First-principles data

gaseous HfCl3(hmds), name: (bis(trimethylsilyl)amido)trichlorohafnium
functional: ωB97X-D3(BJ)
q_Hirshfeld(Hf): 0.66 e
minimum Hirshfeld charge on a single Cl atom: -0.21 e
maximum Hirshfeld atomic charge q_max(Cl): -0.17 e
summed Hirshfeld atomic charges of the bis(trimethylsilyl)amido ligand: -0.08 e